Simulation summary

* TbCu₂Al₃ (space group P6/mmm): GGA-PBEsol ρ 6.245 g cm⁻³, ⟨d_NN⟩ 2.615 Å, a 5.290 Å, lattice constant c 4.026 Å, average distance from the Tb site to its 18 nearest neighbors 3.234 Å